DFT results

adsorbed MoOF4 on Mo(110); detailed balance with unit sticking on rev-vdW-DF2 (remark: this method missed its lab check on binding energies); log10 k_des(200 °C) in s⁻¹ -20.1; log10 k_des(300 °C) in s⁻¹ -13.5; log10 k_des(400 °C) in s⁻¹ -8.9
C2H4 adsorbed on Ru(10-11); detailed balance with unit sticking on optB88-vdW//rev-vdW-DF2 (remark: the same calculation in rev-vdW-DF2 missed its lab check on binding energies); log10 k_des(200 °C) in s⁻¹ 0.8; log10 k_des(300 °C) in s⁻¹ 3.6; log10 k_des(400 °C) in s⁻¹ 5.5